First-principles data

HSE06 + one-dimensional multiphonon theory gives C on O's site in beta-Ga2O3 in C2/m (on the O site with 3 Ga neighbours at a mean 1.91 Å, net spin 1 μB at charge +3 and 0 μB at charge +2, in a metastable form at charge +2) (remark: it has rearranged away from the named sites; one charge is never the lowest (negative U); from an extrapolated curve; near or past the s-wave limit, so it only shows fast capture; such values missed their lab check badly, and real capture can be far faster) a direct multiphonon capture cross-section at 300 K (electron capture at charge +3) of 1e-12 cm², a direct multiphonon capture cross-section at 150 K (electron capture at charge +3) of 2.3e-12 cm², a direct multiphonon capture cross-section at 450 K (electron capture at charge +3) of 5.9e-13 cm², a direct multiphonon capture coefficient at 300 K (electron capture at charge +3) of 2.3e-05 cm³/s and an activation energy of the capture cross-section near 300 K (electron capture at charge +3) of -0.03 eV.
DFT-LDA predicts that sphalerite-type AlN with Er occupying 41.7% of the cation sublattice (unstressed, disorder represented by a single Al28Er20N48 quasirandom cell) (remark: not checked against measurements) has a lattice constant a of 4.661 Å.
RPBE on rescaled rev-vdW-DF2 geometries gives atomic phosphorus on Rh(110) (P areal density 1.6 nm⁻², minimum-energy site) (remark: the same calculation in rev-vdW-DF2 missed its lab check on pure metals) an adsorption energy (P taken from gaseous PH3 minus 3/2 H2, negative if exothermic) of -2.18 eV.
ωB97M-V//ωB97X-D3(BJ) gives electron-impact ion-pair formation from gas-phase CuCl2 giving CuCl⁺ and Cl⁻ (remark: not checked against measurements) a thermochemical threshold energy at 0 K of 8.99 eV.